compound; space group; functional; remark; ΔE_f [eV atom⁻¹]
CdCu3O6Sn2; P4mm; r²SCAN+rVV10; -; -0.91
Co2Ni; P-3m1; DFT (PBEsol); -; 0.00
BaFGaO4Pb2; I4/mcm; PBEsol+D3(BJ); doubtful: it includes the strain energy of another functional's geometry; -2.08
Hf4NiGaN2; P-6m2; DFT (r2SCAN); -; -1.16